Calculated properties

* ScHO in F-43m: r2SCAN+rVV10 crystallographic density Dx 3.54 g/cm^3, decomposition energy (negative if stable) 24 meV/atom, cohesive energy Ec 5.56 eV atom⁻¹